Task: estimate the PBEsol on HSE06 geometries result for germanium on the zirconium site complexed with strontium on the zirconium site in monoclinic ZrO2 (charge -1, spin 1/2, about C1 symmetry, nucleus: Zr with 7 O at 2.00 to 2.36 Å, 2.15 Å from the atom with the most spin) (remark: this charge is never the stable one; the isotropic part is numerically unsure by about 3 MHz; the isotropic part lacks core polarization).
Answer: isotropic ⁹¹Zr HFCC 9.00 MHz

Task: estimate the HSE06 result for tungsten on the hafnium site complexed with a hafnium vacancy in ordered Hf0.5Zr0.5O2 (Pc) (polar orthorhombic phase, Hf and Zr in alternate (001) planes, charge -3, spin 1/2, about C1 symmetry, nucleus: Zr with 7 O at 2.04 to 2.27 Å, 3.49 Å from the atom with the most spin) (remark: hardly checked against measurements for such a metal; the isotropic part is numerically unsure by about 3 MHz; the isotropic part lacks core polarization).
Answer: isotropic ⁹¹Zr HFCC -5.87 MHz